First-principles data

B3LYP-D4/C-PCM with no outer waters run on [Sn(OH)₂(H₂O)] species in an aqueous medium, distorted trigonal pyramidal, singlet finished: Sn–O(hydroxide) bond distance = 2.082 angstrom, d(Sn–OH2) = 2.437 angstrom